Within PET-OMAD-S (machine-learned potential), Rb2ZnGeSe4 (P4/nbm, tetragonal) is found to have a volume of 27 Å³ per atom.